SnS, nanosheet, with the lattice vectors of SnSe
functional: DFT (PBE)
remark: doubtful: a control may not isolate what it is meant to, or may not be quite as described
electron affinity: 3.40 eV